## surface reaction NH(ads) → H(ads) + N(ads) on Si-terminated t-WSi2(112), t = tetragonal
r²SCAN+rVV10//rev-vdW-DF2 results
remark: not checked against measurements
reaction energy E_rxn, non-interacting separate adsorbates: -0.16 eV